Calculated properties

## AuSbO2 (space group P6_3/mmc, No. 194)
HSE06 results
remark: doubtful: it includes the strain energy of another functional's geometry
E_f: -0.51 eV per atom

## TaSnS2Se2 (space group P-3m1, No. 164)
mBEEF results
remark: doubtful: it includes the strain energy of another functional's geometry
E_f: -0.51 eV per atom

## Mg3LuAl2N3O3 (space group C2/m, No. 12)
r2SCAN results
E_f: -2.15 eV per atom

## NiMgAs (space group F-43m, No. 216)
PET-OMat-S (machine-learned potential) results
E_f: -0.41 eV per atom

## Hf6NiPt (space group Pm-3)
PBEsol results
E_f: -0.30 eV per atom

## Ga2Al5P4As3 (space group R3m, No. 160)
r2SCAN results
E_f: -0.64 eV per atom

## stannite Cu2ZnGeSe4 (space group I-42m)
PBEsol results
remark: doubtful: it includes the strain energy of another functional's geometry
E_f: -0.25 eV per atom

## Au2AgIn (space group I4/mmm, No. 139)
HSE06 results
E_f: -0.16 eV per atom

## W2MoPt (space group R-3m, No. 166)
r2SCAN results
E_f: 0.23 eV per atom

## Co2Pd2Fe (space group I4mm, No. 107)
PET-OMat-S (machine-learned potential) results
E_f: -0.02 eV per atom

## PbAl2O4 (space group P2_1/m, No. 11)
PBEsol results
E_f: -2.53 eV per atom

## NbMoCo4 (space group F-43m, No. 216)
r2SCAN results
E_f: 0.12 eV per atom